First-principles data

Crystal; Symmetry; Case; Method; Remark; Result
pyrite-type MgSe2; Pa-3; -; r²SCAN; -; maximum polar LO phonon wavenumber 296 cm⁻¹
MgHgS2; Cm; at 300 K; r²SCAN; -; "intragranular κ_lat along the a axis (grain size 100 nm) 0.93 W/(m K); phonon thermal conductivity in the b direction inside one 100 nm grain 2.4 W/(m K); intragrain lattice thermal conductivity along c for a grain size of 100 nm 0.83 W/(m K)"
SmBi2O4I; P4/mmm; at 300 K; r²SCAN; -; "median mean free path of heat carriers 19 nm; median heat-carrier speed 1.9 km/s; median relaxation time of heat-carrying phonons 12 ps"
KSmP2S6; P21; at 300 K; r²SCAN; -; "κph 1.1 W/(m K); lattice thermal conductivity κ_pure of isotopically pure material 1.1 W/(m K); κL at 100 nm grain size 0.80 W/(m K); thermal diffusivity of the lattice 0.74 mm²/s; volumetric heat capacity at constant volume 1.46 MJ/(m³ K); Cv-weighted anharmonic phonon linewidth as % of frequency 2.5"
K2Ti(IO3)6; R-3; at 300 K; r²SCAN; -; "cubic force at classical thermal amplitudes (% of harmonic) 16; percent 4-phonon contribution to τ⁻¹ of heat-carrying phonons 9; 100 × κC/(κP + κC) 30"
HoSF; P4/nmm; -; r²SCAN; -; "upper limit of the phonon spectrum 435 cm⁻¹; highest LO phonon frequency at Γ 431 cm⁻¹; mean vibrational frequency 222 cm⁻¹; first-moment Debye temperature 427 K; largest phonon band gap 8 cm⁻¹; ZPVE 41.4 meV per atom"
CuCrTeO6; P42nm; -; r²SCAN; -; "shortest Te–O bond length 1.93 Å; shortest Cr–O bond length 1.94 Å; shortest Cu–O bond length 1.98 Å"
α-ThP2O7; -; -; r²SCAN; "has imaginary modes; without LO-TO splitting"; highest Γ-point phonon frequency 1231 cm⁻¹
CaGe4O9; C2; -; r²SCAN; -; "refractive index for light polarized at θ = 79° from z and φ = 0° from x 1.796; refractive index nb (E ∥ b) 1.807; refractive index for light polarized at θ = 11° from z and φ = 180° from x 1.826"
BaSr4Fe5O15; P4/mmm; at 300 K; r2SCAN+U; -; "50% thermal conductivity accumulation frequency 93 cm⁻¹; 90% thermal conductivity accumulation frequency 344 cm⁻¹"
AgIrF7; Pnma; -; r²SCAN; "has imaginary modes; may be too low, without LO-TO splitting"; upper limit of the phonon spectrum 711 cm⁻¹
MnNiAs; P-62m; -; r²SCAN; -; "Mn c-axis RMS displacement at 298 K 0.089 Å; u_rms,⊥c(Mn, 298 K) 0.091 Å; Ni c-axis RMS displacement at 298 K 0.107 Å; u_rms,⊥c(Ni, 298 K) 0.083 Å; As c-axis RMS displacement at 298 K 0.078 Å; u_rms,⊥c(As, 298 K) 0.079 Å"